Simulation summary

- triclinic In7P5Sb2 (space group P1), neutral point defect P_Sb (site 1 of 2), relative to the pure elements, supercell of 28 atoms: PET-MAD-S 1.6 (machine-learned potential) defect formation energy -0.31 eV
- hexagonal Cu3Al (space group P63/mmc), neutral point defect V_Cu, supercell size: 24 atoms, chemical potential limit: Al-rich: PET-OMAD-S (machine-learned potential) defect formation energy 0.71 eV
- tetragonal Sr8PtBi5 (space group I-4), neutral point defect V_Sr (9-fold site), relative to the pure elements, supercell of 28 atoms: PET-MAD-S 1.6 (machine-learned potential) defect formation energy 2.90 eV
- La2YAg (space group C2/m), neutral Ag vacancy, 32-atom cell, from the pure elements: hybrid DFT (HSE06) (remark: doubtful: it includes the strain energy of another functional's geometry) defect formation energy 1.19 eV